First-principles data

| compound | space group | system | functional | result |
|---|---|---|---|---|
| Cu2Ta4O11 | C2/c | temperature: 300 | Boltzmann equation in PET-MAD, on a structure that the potential relaxed and DFT didn't | lattice thermal conductivity in its best direction at 300 K by the Boltzmann equation in a learned potential 2.18 W/(m K); lattice thermal conductivity in its worst direction at 300 K by the Boltzmann equation in a learned potential 1.37 W/(m K); ratio of the best direction's lattice thermal conductivity to the worst's at 300 K by the Boltzmann equation in a learned potential 1.59; mean lattice thermal conductivity with one isotope of each element at 300 K by the Boltzmann equation in a learned potential 1.68 W/(m K); mean width of the phonons, as a share of their frequency, at 300 K by the Boltzmann equation in a learned potential 5.40 %; share of the lattice thermal conductivity that is tunnelling between modes at 300 K by the Boltzmann equation in a learned potential 43.09 % |
| Cu2Pd2O3 | I41/amd | temperature: 300 | Boltzmann equation in PET-MAD, on a structure that the potential relaxed and DFT didn't | lattice thermal conductivity in its best direction at 300 K by the Boltzmann equation in a learned potential 14.78 W/(m K); lattice thermal conductivity in its worst direction at 300 K by the Boltzmann equation in a learned potential 10.55 W/(m K); ratio of the best direction's lattice thermal conductivity to the worst's at 300 K by the Boltzmann equation in a learned potential 1.40; mean lattice thermal conductivity with one isotope of each element at 300 K by the Boltzmann equation in a learned potential 14.02 W/(m K); share of the lattice thermal conductivity that is tunnelling between modes at 300 K by the Boltzmann equation in a learned potential 3.00 %; share of the heat-carrying phonons' scattering that is by four-phonon collisions at 300 K by the Boltzmann equation in a learned potential 14.0 % |